When LaRuSi2 [P21/m] is calculated with r2SCAN, the C46 is -5.1 GPa.